Calculations on Nb2MoAl (P42/mmc) with GGA-PBEsol yield a logarithmically averaged phonon energy ħω_log of 14.3 meV, a λL (clean limit) of 92 nm, a coherence length ξ of the defect-free superconductor of 6 nm, a Fermi-surface variation of the superconducting energy gap Δ of 50 % and a product λ⟨ω²⟩ of EPC constant and mean square phonon frequency of 481 meV².
With GGA-PBEsol, we obtain for BaAgIn2Bi (No. 107) a logarithmically averaged phonon energy ħω_log of 6.0 meV, a λL (clean limit) of 79 nm, a coherence length ξ of the defect-free superconductor of 532 nm and a product λ⟨ω²⟩ of EPC constant and mean square phonon frequency of 39 meV².
With GGA-PBEsol, we obtain for Hf2V3Os (No. 166) a logarithmically averaged phonon energy ħω_log of 17.5 meV and a product λ⟨ω²⟩ of EPC constant and mean square phonon frequency of 116 meV².
Calculations on LaGeSi (No. 119) with GGA-PBEsol yield a logarithmically averaged phonon energy ħω_log of 12.8 meV, a λL (clean limit) of 53 nm, a coherence length ξ of the defect-free superconductor of 116 nm, a Fermi-surface variation of the superconducting energy gap Δ of 37 % and a product λ⟨ω²⟩ of EPC constant and mean square phonon frequency of 282 meV².
With GGA-PBEsol, we obtain for Sc2Os (No. 139) a logarithmically averaged phonon energy ħω_log of 15.0 meV and a product λ⟨ω²⟩ of EPC constant and mean square phonon frequency of 57 meV².
Calculations on SrAu3Be (No. 99) with GGA-PBEsol yield a logarithmically averaged phonon energy ħω_log of 6.0 meV, a λL (clean limit) of 43 nm, a coherence length ξ of the defect-free superconductor of 1124 nm, a Fermi-surface variation of the superconducting energy gap Δ of 123 % and a product λ⟨ω²⟩ of EPC constant and mean square phonon frequency of 159 meV².
Calculations on Sc3GaO (No. 221) with GGA-PBEsol yield a logarithmically averaged phonon energy ħω_log of 24.9 meV and a product λ⟨ω²⟩ of EPC constant and mean square phonon frequency of 276 meV².
Calculations on SrGaN (No. 129) with GGA-PBEsol yield a logarithmically averaged phonon energy ħω_log of 12.5 meV and a product λ⟨ω²⟩ of EPC constant and mean square phonon frequency of 183 meV².
With GGA-PBEsol, we obtain for LiTi2Mo (No. 225) a logarithmically averaged phonon energy ħω_log of 17.8 meV, a λL (clean limit) of 53 nm, a coherence length ξ of the defect-free superconductor of 764 nm and a product λ⟨ω²⟩ of EPC constant and mean square phonon frequency of 219 meV².
Calculations on Nb2W (No. 67) with GGA-PBEsol yield a logarithmically averaged phonon energy ħω_log of 15.4 meV, a λL (clean limit) of 36 nm, a coherence length ξ of the defect-free superconductor of 63 nm, a Fermi-surface variation of the superconducting energy gap Δ of 57 % and a product λ⟨ω²⟩ of EPC constant and mean square phonon frequency of 287 meV².
With GGA-PBEsol, we obtain for RhBe (No. 221) a logarithmically averaged phonon energy ħω_log of 22.7 meV, a λL (clean limit) of 26 nm, a coherence length ξ of the defect-free superconductor of 3753 nm and a product λ⟨ω²⟩ of EPC constant and mean square phonon frequency of 314 meV².
With GGA-PBEsol, we obtain for LaAl3 (No. 221) a logarithmically averaged phonon energy ħω_log of 16.7 meV, a λL (clean limit) of 43 nm, a coherence length ξ of the defect-free superconductor of 1192 nm and a product λ⟨ω²⟩ of EPC constant and mean square phonon frequency of 167 meV².
Calculations on antiperovskite Ni3InN with GGA-PBEsol yield a logarithmically averaged phonon energy ħω_log of 17.0 meV and a product λ⟨ω²⟩ of EPC constant and mean square phonon frequency of 163 meV².
With GGA-PBEsol, we obtain for Ti2TaAu (No. 123) a logarithmically averaged phonon energy ħω_log of 13.5 meV, a λL (clean limit) of 47 nm, a coherence length ξ of the defect-free superconductor of 233 nm, a Fermi-surface variation of the superconducting energy gap Δ of 58 % and a product λ⟨ω²⟩ of EPC constant and mean square phonon frequency of 187 meV².
With GGA-PBEsol, we obtain for Cu4CdIn (No. 216) a logarithmically averaged phonon energy ħω_log of 11.3 meV, a λL (clean limit) of 32 nm, a coherence length ξ of the defect-free superconductor of 4063 nm and a product λ⟨ω²⟩ of EPC constant and mean square phonon frequency of 75 meV².
Calculations on Zr2CI2 (No. 164) with GGA-PBEsol yield a logarithmically averaged phonon energy ħω_log of 19.9 meV and a product λ⟨ω²⟩ of EPC constant and mean square phonon frequency of 96 meV².